Computed values

We ran r²SCAN+U+rVV10 on MoBr<sub>2</sub>Cl<sub>3</sub> [P-1, No. 2] and found that its electron density of states mass is 3.1 m_e, its effective density of conduction states at 300 K is 1.4e+20 per cm³, its distance to the next conduction band of its spin is 0.07 eV, its distance to the conduction bottom of the other spin is 1.13 eV, its hole mass is 3.1 m_e and its hole density of states mass is 3.2 m_e.
We ran r2SCAN on Mg2Ir2Zn3 [C2/m] and found that its field gradient Vzz (Mg) is 0.39 ×10²¹ V/m², its field gradient's asymmetry (Mg) is 0.22, its quadrupole coupling size (Mg) is 1.90 MHz and its highest NQR line (Mg) is 0.565 MHz.